{"formula": "Ti2Sn3O10", "sg": "Cmm2, no. 35", "xc": "AMSET (on r²SCAN's bands)", "remark": "without piezoelectric scattering", "electron mobility in the cell [cm²/(V s)]": 7.8, "hole mobility μ_p in the solar cell [cm²/(V s)]": 7.0}
{"formula": "Ho2S3 (holmium sesquisulfide)", "sg": "Pnma, no. 62", "xc": "AMSET (on r²SCAN's bands)", "electron mobility in the cell [cm²/(V s)]": 69.1, "hole mobility μ_p in the solar cell [cm²/(V s)]": 28.7}
{"formula": "TeS2 (tellurium disulfide)", "sg": "R-3m, no. 166", "xc": "AMSET (on r²SCAN's bands)", "electron mobility in the cell [cm²/(V s)]": 170.6, "hole mobility μ_p in the solar cell [cm²/(V s)]": 24.2}
{"formula": "Cd4BeTe5", "sg": "I-4, no. 82", "case": "light: lamp, lifetime: 1, gap: G0W0, bands: semilocal", "xc": "AMSET (on r²SCAN's bands)", "electron mobility in the cell [cm²/(V s)]": 451.9, "hole mobility μ_p in the solar cell [cm²/(V s)]": 50.7}
{"formula": "MgCdSe2", "sg": "Pmn21", "case": "light: 450, lifetime: 1, gap: HSE06, bands: semilocal, hole mobility: 10", "xc": "AMSET (on r²SCAN's bands)", "remark": "with an input set by hand", "electron mobility in the cell [cm²/(V s)]": 202.3}
{"formula": "Rb2S3 (dirubidium trisulfide)", "sg": "Cmc21, no. 36", "xc": "AMSET (on r²SCAN's bands)", "electron mobility in the cell [cm²/(V s)]": 10.8, "hole mobility μ_p in the solar cell [cm²/(V s)]": 0.6}
{"formula": "chalcopyrite zinc silicon diarsenide", "sg": "I-42d, no. 122", "xc": "AMSET (on r²SCAN's bands)", "electron mobility in the cell [cm²/(V s)]": 496.6, "hole mobility μ_p in the solar cell [cm²/(V s)]": 467.3}
{"formula": "CuGa2AsTe2", "sg": "I-4m2, no. 119", "xc": "AMSET (on r²SCAN's bands)", "electron mobility in the cell [cm²/(V s)]": 6243.9, "hole mobility μ_p in the solar cell [cm²/(V s)]": 412.1}
{"formula": "ordered Mg0.4Cd0.6Te0.2S0.8", "sg": "I-4m2, no. 119", "xc": "AMSET (on r²SCAN's bands)", "electron mobility in the cell [cm²/(V s)]": 191.0, "hole mobility μ_p in the solar cell [cm²/(V s)]": 23.4}
{"formula": "ordered Ga0.75Al0.25P", "sg": "I-42m, no. 121", "xc": "AMSET (on r²SCAN's bands)", "electron mobility in the cell [cm²/(V s)]": 422.5, "hole mobility μ_p in the solar cell [cm²/(V s)]": 215.4}
{"formula": "orthorhombic germanium(II) sulfide", "case": "light: sun, lifetime: 1, gap: HSE06, bands: semilocal", "xc": "AMSET (on r²SCAN's bands)", "electron mobility in the cell [cm²/(V s)]": 177.6, "hole mobility μ_p in the solar cell [cm²/(V s)]": 87.1}
{"formula": "Ga2SiTe", "sg": "I-42d", "xc": "AMSET (on r²SCAN's bands)", "electron mobility in the cell [cm²/(V s)]": 273.9, "hole mobility μ_p in the solar cell [cm²/(V s)]": 300.0}
{"formula": "KSi3As3", "sg": "Pbam, no. 55", "xc": "AMSET (on r²SCAN's bands)", "electron mobility in the cell [cm²/(V s)]": 55.8, "hole mobility μ_p in the solar cell [cm²/(V s)]": 2.3}
{"formula": "ZrPtGe", "sg": "F-43m, no. 216", "xc": "AMSET (on r²SCAN's bands)", "electron mobility in the cell [cm²/(V s)]": 61.6, "hole mobility μ_p in the solar cell [cm²/(V s)]": 120.0}
{"formula": "CuGaTeS", "sg": "Cc, no. 9", "xc": "AMSET (on r²SCAN's bands)", "electron mobility in the cell [cm²/(V s)]": 977.0, "hole mobility μ_p in the solar cell [cm²/(V s)]": 177.6}
{"formula": "Sb4Se3S3", "sg": "Pmc21", "xc": "AMSET (on r²SCAN's bands)", "remark": "without piezoelectric scattering", "electron mobility in the cell [cm²/(V s)]": 35.6, "hole mobility μ_p in the solar cell [cm²/(V s)]": 5.7}
{"formula": "Cd3Te2S", "sg": "Imm2, no. 44", "case": "light: lamp, lifetime: 1, gap: HSE06, bands: semilocal", "xc": "AMSET (on r²SCAN's bands)", "electron mobility in the cell [cm²/(V s)]": 477.4, "hole mobility μ_p in the solar cell [cm²/(V s)]": 65.3}
{"formula": "Ba3Bi2O6", "sg": "I4/mmm", "xc": "AMSET (on r²SCAN's bands)", "electron mobility in the cell [cm²/(V s)]": 15.8, "hole mobility μ_p in the solar cell [cm²/(V s)]": 78.0}
{"formula": "CuCdGaS3", "sg": "I-42d", "case": "light: lamp, lifetime: 1, gap: HSE06, bands: semilocal", "xc": "AMSET (on r²SCAN's bands)", "electron mobility in the cell [cm²/(V s)]": 398.2, "hole mobility μ_p in the solar cell [cm²/(V s)]": 15.5}